Simulation summary

MgZn3Ge2O8 (Cm) was studied in r²SCAN, where its direction-averaged hole mass mh (harmonic mean) equals 1.371 m₀ and its maximum phonon frequency at Γ (simulation cell) equals 708.3 cm-1.